HSE12s run on YRe4Si2 in P42/mnm, (001) surface, 10.3 Å film (remark: doubtful: it includes the strain energy of another functional's geometry) finished: surface energy per unit area = 3.10 J/m2
PBEsol+D3(BJ) run on Cd4MgTe5 in R3m finished: calculated max. energy gap near EF = 0.797 eV, calculated ε(lowest unoccupied) − ε(highest occupied) = 0.797 eV
SOGGA run on Rb2SiH5F in I4mm, V_F[0] center, 36-atom simulation cell, with respect to the elemental phases finished: E_f = 5.76 eV
HSE12 run on Ru2Sc3Mg in P4/mmm, Pt_Ru center, 1-in-8 replacement finished: electronic density of states near the Fermi level (within about 0.4 eV) = 0.362 states/eV per atom